Crystal & Space group & Case & Theory & Remark & Result \\
\hline
ruthenium aluminide & Pm$\bar{3}$m & fully relaxed (110)[1$\bar{1}$1] shear deformation & r2SCAN meta-GGA & - & energy increase ΔE relative to the unsheared crystal at 1.4% shear strain 0.8 meV per atom; energy increase ΔE relative to the unsheared crystal at 3.5% shear strain 5.2 meV per atom; energy increase ΔE relative to the unsheared crystal at 7% shear strain 20.7 meV per atom; energy increase ΔE relative to the unsheared crystal at 10.5% shear strain 46.4 meV per atom; energy increase ΔE relative to the unsheared crystal at 14% shear strain 81.6 meV per atom; energy increase ΔE relative to the unsheared crystal at 17.5% shear strain 125.3 meV per atom \\
monoclinic HfO$_{2}$($\bar{1}$11) hydroxylated to 2.3 bridged and 2.3 terminal OH groups/nm² & - & surface O atom (bonded to H and Hf, and to Hf of the adsorbate; donating an H bond to I; 0.1 Å above the adsorbate-free surface's top heavy atom) beside the adsorbed product of the step O-H* + HfI4 → O-HfI3* + HI, θ = 0.76 nm⁻² & r2SCAN on r2SCAN+rVV10 geometries & the product may have lower forms & ground-state q$_{Bader}$(O) -1.29 e; final-state Bader charge of O, including the core-hole charge -0.91 e \\
gaseous BMeF & - & name: fluoro(methyl)boron & binary-encounter-Bethe (BEB) theory on Hartree-Fock orbitals with an ωB97M-V threshold & not checked against measurements & electron-impact TICS at 10 eV 0.184 Å²; electron-impact TICS at 12 eV 0.384 Å²; electron-impact TICS at 15 eV 0.642 Å²; electron-impact TICS at 20 eV 1.64 Å²; electron-impact TICS at 30 eV 3.43 Å²; electron-impact TICS at 50 eV 5.07 Å² \\
an O vacancy in amorphous In-Ga-Zn oxide (In:Ga:Zn = 2:1:3) & - & 162-atom sample no. 2 & HSE06 (relaxed in HSE06) + transition-state theory with r2SCAN prefactors & a learned potential made the glass; not checked against measurements; the highest saddle's energy is only estimated; corrected for the glass's own relaxation & activation energy E$_{a}$ for diffusion of the defect with charge +2 between 100 and 400 °C 0.85 eV; log10 of the Arrhenius prefactor of the diffusivity in cm²/s for charge +2 between 100 and 400 °C -0.5 \\
amorphous InGaZnO$_{4}$ cooled from the melt at 270 K/ps & - & O atom (neighbours Ga at 1.98 Å (which has 5 O), In at 2.07 Å (4 O), In at 2.08 Å (5 O); 3.18 Å from the defect) at an O vacancy (charge +2; the missing O was bonded to 2 In, 1 Ga and 1 Zn; nearest metals In at 2.3 Å, Zn at 2.5 Å, In at 3.0 Å, Ga at 3.3 Å and Ga at 3.4 Å) & r2SCAN ΔSCF & not checked against measurements; a learned potential made the glass; includes a lasting rearrangement of the glass; without the cell's charged background, about 0.2 eV higher per unit of positive charge & ΔBE(O 1s) relative to the O mean in the defect-free film -0.05 eV \\
silicon carbide & F$\bar{4}$3m & fully relaxed (111)[11$\bar{2}$] shear deformation & HSE06 on r2SCAN geometries & the same calculation in r2SCAN missed its lab check; another distortion may set in much earlier & ideal shear strength (estimated at the r2SCAN peak strain) 31.3 GPa \\
chlorine-covered germanium (001) 2×1 surface & - & reaction SiH3(g) + Cl* → SiH3Cl(g) (abstraction by a radical) at a surface Ge atom, lateral cell area of 2.56 nm² & HSE06-D3(BJ)//r2SCAN+rVV10 & not checked against measurements; an electron probably moves on adsorption; its electronic state is in doubt; the surface has already gained unpaired spins & reactant adsorption energy (negative if bound) -0.78 eV \\
ordered Hf$_{0.5}$Zr$_{0.5}$O$_{2}$ & P2$_{1}$ & Al$_\text{i}$, ordered alloy, at the chemical-potential limit that minimizes the defect formation energy, μ_Al = -0.49 eV referenced to the element & r2SCAN with HSE06 band edges & a lower state may be missing; not checked against measurements & formation energy E$_{f}$ of the defect with charge +3 for a Fermi level at the top of the valence band -8.27 eV; formation energy E$_{f}$ of the defect with charge +1 for a Fermi level at the top of the valence band 0.66 eV; formation energy E$_{f}$ of the defect with charge 0 for a Fermi level at the top of the valence band 5.37 eV; formation energy E$_{f}$ of the defect with charge -1 for a Fermi level at the top of the valence band 10.29 eV; defect formation enthalpy with the Fermi energy at midgap 0.29 eV \\
amorphous SiO$_{2}$ with 4.1 OH per 100 Å² of surface & - & reaction O-H* + SiH(NMe2)3 → O-Si(NMe2)3* + H2 (SiH(NMe2)3 = tris(dimethylamino)silane), slab cell with a surface area of 1.45 nm² & r2SCAN+rVV10 & this method missed its lab check on barriers; one patch of a glass that a learned potential made; the slab has a lower form & E$_{TS}$ − E$_{IS}$, with the adsorbed state as initial state (IS) 1.54 eV; ΔE‡ relative to the separated reactants 0.28 eV \\
the gas-phase dissociation MoCp(allyl)(CO) → MoCp(allyl) + CO & - & - & PBE0-D3(BJ)//ωB97X-D3(BJ) & not checked against measurements; a ground state's spin is unsure & bond dissociation energy D_0 2.04 eV \\
Si(100)-(2×1), with one H on each dimer atom & - & F atom (bonded to Si of the surface; one of 3 alike) of reacted ClF3 (split into Cl (on Si) and 3 × F (on Si)), coverage 0.85 per nm² & HSE06 ΔSCF on r2SCAN+rVV10 geometries & other products may be lower & F 1s core ionization energy (relative to the vacuum level of the surface with no adsorbate, calibrated using one experimental peak) 690.59 eV \\
a-InGaZnO (In:Ga:Zn = 2:2:1) & - & Ga atom (neighbours O at 1.83, 1.89, 1.95 and 2.01 Å; H at 1.82 Å; nearest metal In at 3.03 Å; 1.82 Å from the defect) at interstitial H (charge -1; as H on metal; nearest metals Ga at 1.8 Å, In at 1.9 Å, Ga at 2.8 Å, In at 3.1 Å and In at 3.3 Å) & LAK ΔSCF on r2SCAN geometries & not checked against measurements; a learned potential made the glass; usually not the lowest form at this charge; without the cell's charged background, about 0.2 eV higher per unit of positive charge & ΔBE(Ga 2p) relative to the Ga mean in the defect-free film -0.26 eV \\